{"compound": "CH3CH2CH2CH2 on W(110)", "method": "rev-vdW-DF2", "d_min(C–W), adsorbate C to surface W [Å]": 2.26, "d_min(H–W), adsorbate H to surface W [Å]": 2.00, "length of the longest C-H bond within the adsorbed species [Å]": 1.18, "max. C-C bond length (adsorbate) [Å]": 1.53}